DFT results

With DD-RSH-CAM, we obtain for a Rh atom occupying an Al lattice site in rhombohedral perovskite lanthanum aluminate a distance from the Rh atom to its nearest neighbour, O (charge -1) of 2.03 Å, a displacement of the Rh atom from the lattice site (charge -1) of 0.00 Å, a distance from the Rh atom to its nearest neighbour, O (charge -2) of 2.14 Å and a displacement of the Rh atom from the lattice site (charge -2) of 0.02 Å.